First-principles data

WTiSn2Se8 (tungsten titanium tin selenide) (C2/m, no. 12) was studied in r²SCAN, where its length of lattice vector a equals 13.07 Å, its lattice parameter b equals 7.824 Å, its lattice constant c equals 7.206 Å, its crystallographic density Dx equals 5.923 g/cm^3, its average nearest-neighbor distance equals 2.582 Å and its conventional unit-cell parameter β equals 123.1 degrees.
FePb4 (P4/mcc) was studied in WC, where its mean atomic volume equals 26.4 Å^3/atom.
Mg2Al2ZnS6 (magnesium aluminum zinc sulfide) (C2/m, no. 12) was studied in PET-OMat-S (machine-learned potential), where its mean atomic volume equals 18.2 Å^3/atom.
BaSrAu3Al4As (Pmm2) was studied in r²SCAN+SOC, where its electronic DOS in a window of about ±0.2 eV centered on the Fermi energy equals 0.451 states/eV per atom.
the La-Ag-Zn compound La5Ag4Zn (P4/mmm, no. 123) was studied in AM05, where its electronic DOS in a window of about ±0.2 eV centered on the Fermi energy equals 1.106 states/eV per atom.
Within r²SCAN, HfSi2 (P6222) is found to have a calculated band gap of 0.00 eV. When HfSi2 (Cmcm) is measured, the band gap is 0 eV (metallic, no gap).
Within r²SCAN, BeCd4S5 (beryllium cadmium sulfide) (I-4, no. 82) (+0.75% biaxial strain parallel to (001)) is found to have a hole effective mass (harmonic mean over directions) of 0.504 mₑ, a strain energy of 0.409 meV atom⁻¹ and a half-trace of the in-plane stress tensor (compression negative) of 0.477 GPa.
Within MACE-MPA-0 (machine-learned potential), the Ta-Ir-Co compound TaIrCo2 (Amm2, no. 38) is found to have a Voigt–Reuss–Hill shear modulus of 113.6 GPa, a Hill-averaged Young's modulus of 299.1 GPa, a polycrystalline Poisson's ratio ν (Hill average) of 0.317, an isotropic aggregate VP of 5.251 km/s, a shear sound speed (polycrystalline) of 2.720 km/s and a θD from elastic constants of 382.8 K.
SrGe2Te3 (Immm, no. 71) was studied in GW (G₀W₀@HSE06), where its calculated band gap equals 0.99 eV.
Within GGA-PBEsol, Ca2Si3O8 (C2/m, no. 12) (-0.5% biaxial strain parallel to (001)) is found to have a median optical transition energy E_med of 11.84 eV, a strain energy of 0.491 meV atom⁻¹ and a half-trace of the in-plane stress tensor (compression negative) of -1.225 GPa.
Within PET-OMAD-S (machine-learned potential), Ta4InSnC2 (P-6m2) (remark: without LO-TO splitting) is found to have a top zone-centre optical mode of 664 1/cm.
Within LDA, FeCo2Si (iron cobalt silicide) (P4/mmm, no. 123) (fixed FeCo2Ga cell) is found to have a calculated band gap of 0.00 eV.
Within GGA-PBEsol, NbGeO4 (Cmmm, no. 65) (-1% biaxial strain parallel to (001)) is found to have a mean atomic volume of 10.4 Å^3/atom.
the Ca-In-Bi compound CaIn2Bi (P4/mmm, no. 123) was studied in r²SCAN (remark: doubtful), where its avg. Fermi velocity vF equals 7.973 10⁵ m/s.
Within HSE06, cesium hexafluoroiodate(V) (R-3m, no. 166) (remark: doubtful: two programs disagree under PBEsol) is found to have a calculated band gap of 5.29 eV.
Within r²SCAN, the Ti-Ag-Au-Al compound Ti8AgAuAl6 (I4/mmm, no. 139) (fixed Ti8AgAuGa6 cell) is found to have an electronic DOS in a window of about ±0.4 eV centered on the Fermi energy of 0.833 states/eV per atom.
Co2Pt2Ni3 (C2/m) (+2.4% uniaxial strain along [010]) was studied in HSE06 (remark: doubtful: it relaxed to a cell whose proportions differ from the given one's by over 8%), where its calculated band gap equals 0.00 eV.
VOCl3 (Aem2, no. 39) was studied in r²SCAN+D3(BJ), where its calculated lowest direct bandgap equals 2.921 eV.
Within GGA-PBEsol, the Cu-In compound Cu2In (C2/m, no. 12) is found to have an electronic DOS in a window of about ±0.2 eV centered on the Fermi energy of 0.251 states/eV per atom and a ΔE relative to P63/mmc of -13.94 meV atom⁻¹.
WNb3C2N2 (P3m1, no. 156) was studied in HSE06 (remark: without LO-TO splitting), where its top zone-centre optical mode equals 747 1/cm.
Within GGA-PBEsol, the Pt-Cu compound PtCu5 (Cmmm, no. 65) (at a pressure of 5 GPa) is found to have a calculated band gap of 0.00 eV.
MnCdNi2 (I4/mmm) was studied in PBEsol+SOC, where its calculated band gap equals 0.00 eV.
Within rVV10, Mo4SiC2P (P-6m2) is found to have an electronic DOS in a window of about ±0.2 eV centered on the Fermi energy of 0.669 states/eV per atom.
the Ba-Sr-Ir-Zn compound BaSrIrZn6 (P3m1, no. 156) was studied in PET-OMat-S (machine-learned potential) (remark: doubtful: it relaxed to a cell whose proportions differ from the given one's by over 8%), where its softest optical mode frequency at q = 0 (negative if unstable) equals 35.38 1/cm.